First-principles data

## ordered MgTe0.5S0.5 (space group Cm, monoclinic)
DFT-r2SCAN results
GH: 16.07 GPa
Hill Young's modulus EH: 43.14 GPa
mixing enthalpy with respect to P63mc MgTe and P63mc MgS: 56.82 meV/atom
Poisson's ratio (Voigt–Reuss–Hill average): 0.342
longitudinal acoustic velocity (polycrystalline average): 4.627 km s⁻¹
polycrystalline transverse sound velocity: 2.266 km s⁻¹

## Zn2In2O5 (space group R3m, rhombohedral)
MACE-MPA-0 (machine-learned potential) results
GH: 44.62 GPa
Hill Young's modulus EH: 120.5 GPa
C11: 208.3 GPa
C12: 138.3 GPa
C13: 82.38 GPa
C33: 197.7 GPa

## BaGa4O7 (space group Pmn21, orthorhombic)
MACE-MPA-0 (machine-learned potential) results
GH: 27.93 GPa
Hill Young's modulus EH: 61.83 GPa
Poisson's ratio (Voigt–Reuss–Hill average): 0.107

## NbW4Mo (space group Amm2, orthorhombic)
PET-MAD-S 1.6 (machine-learned potential) results
GH: 107.7 GPa
Hill Young's modulus EH: 275.0 GPa
Poisson's ratio (Voigt–Reuss–Hill average): 0.277
longitudinal acoustic velocity (polycrystalline average): 4.705 km s⁻¹
polycrystalline transverse sound velocity: 2.614 km s⁻¹
ΘD (elastic): 342.3 K